Simulation summary

Q: What does r2SCAN+rVV10 give for a free-standing (011) film of 8 cation layers cut from polar orthorhombic (Pca21) Hf0.5Zr0.5O2 (polar axis c, Hf and Zr in alternate planes, with 3 × (O replaced by NH) on each face per 37 Å² cell) (remark: not checked against measurements; includes the effect of the field from its faces' net charge; it may have no barrier to the lower form; only metastable)?
A: The excess stress per face along the cell's 5.25 Å edge (positive if tensile) is 0.57 N/m, the excess stress per face perpendicular to the cell's 5.25 Å edge (positive if tensile) is 6.22 N/m and the magnitude of the shear excess stress per face along the cell's 5.25 Å edge is 0.03 N/m.